HSE06 on r²SCAN geometries gives an In atom (bonded to 6 O; 3.86 Å from the defect) at interstitial H (charge +1; as a hydroxyl; nearest metals Ga at 2.4 Å, Ga at 2.5 Å, In at 2.7 Å, Ga at 2.8 Å and In at 3.5 Å) in low-density a-InGaZnO$_{4}$ (ρ = 5.53 g/cm³) (remark: such values missed their lab check, which had only other elements; a learned potential made the glass) a ¹¹⁵In NQCC (C_Q) of 166 MHz.